First-principles data

VF4 (space group P21/c), spins ferromagnetic by LDA => total magnetic moment per atom 0.20 μB/atom
CuCoAgW (space group F-43m) by PBEsol (remark: doubtful) => total magnetic moment per atom 0.20 μB/atom